Simulation summary

r2SCAN run on Lu2Au [Pnma, orthorhombic] finished: electric field gradient Vzz at Au = 20.8 ×10²¹ V/m², EFG asymmetry parameter η at the Au site = 0.88, abs(CQ) for Au = 275 MHz, position of the highest-frequency peak in the gold NQR spectrum = 154 MHz
r2SCAN run on SrMg2AuSi [I4mm, tetragonal] finished: electric field gradient Vzz at Au = -25.3 ×10²¹ V/m², EFG asymmetry parameter η at the Au site = 0.00, abs(CQ) for Au = 335 MHz, position of the highest-frequency peak in the gold NQR spectrum = 167 MHz